Q: What does r2SCAN give for a CoWP2(10-14) slab (space group P63/mmc, hexagonal) (terminated by P over P and W2Co2)?
A: The work function is 5.00 eV.

Q: What does r2SCAN give for a Hg2Rb(101) slab (space group Imma, orthorhombic) (terminated by Rb over 2 Hg)?
A: The work function is 1.86 eV.

Q: What does r2SCAN give for a NiBa2O4(101) slab (space group I4/mmm, tetragonal) (terminated by O over Ba)?
A: The work function is 4.50 eV.

Q: What does r2SCAN+U give for the (100) surface of Ti4CO5 (space group C2/m) (ending in TiO2 over Ti2CO)?
A: The work function is 3.17 eV.

Q: What does r2SCAN give for a 21R-SiC(10-11) slab (space group R3m, rhombohedral) (terminated by Si over C, Si, C and Si)?
A: The work function is 4.81 eV.
Experiment gives SiC (phase not stated) a work function of 3.5 eV (thermionic emission).

Q: What does r2SCAN give for a GaCr3N(001) slab (space group P-4m2, tetragonal) (terminated by CrGa over Cr)?
A: The work function is 4.22 eV.

Task: estimate the r2SCAN result for a cubic Laves phase Al2Tm(111) slab (terminated by a half-occupied layer of Tm over 3 Al).
Answer: work function 2.76 eV

Q: What does r2SCAN give for a Rh2EuP2(101) slab (space group I4/mmm, tetragonal) (terminated by P over Rh)?
A: The work function is 4.62 eV.